| Compound | Space group | System | Method | Remark | Formation energy E_f of the defect with charge 0 for a Fermi level at the top of the valence band [eV] | Formation energy E_f of the defect with charge -1 for a Fermi level at the top of the valence band [eV] | Formation energy E_f of the defect with charge -2 for a Fermi level at the top of the valence band [eV] |
|---|---|---|---|---|---|---|---|
| Sr3GeO | Pnma | interstitial O, in the growth that favours it most | r²SCAN+rVV10 with HSE06 band edges | further charges may be stable | 1.38 | 2.33 | 3.08 |